Calculated properties

Task: estimate the DFT-HSE06 result for the Be_Ga-Ca_Ga associate in wurtzite gallium mononitride in P6_3mc (charge -1, spin 1/2, about C1 symmetry, nucleus: Ga with 4 N at 1.92 to 1.96 Å, 1.96 Å from the atom with the most spin) (remark: the sign means little, as η is near 1).
Answer: ⁶⁹Ga nuclear quadrupole coupling eQV_zz/h -12.8 MHz and asymmetry parameter η 0.92

Task: estimate the DFT-HSE06 result for the Mg_Ga-Zn_Ga associate in monoclinic gallium sesquioxide (charge -1, spin 1/2, on the Ga site with 4 O at a mean 1.84 Å and the Ga site with 6 O at a mean 2.00 Å, about C1 symmetry, nucleus: Ga with 6 O at 1.94 to 2.10 Å, 3.4 Å from the atom with the most spin).
Answer: ⁶⁹Ga nuclear quadrupole coupling eQV_zz/h -13.4 MHz, asymmetry parameter η 0.36, Voronoi atomic spin population ρ -0.001 electrons, s-projected spin magnetization within the atom's PAW sphere -0.001 electrons and p contribution to the site's PAW-sphere spin magnetisation -0.001 electrons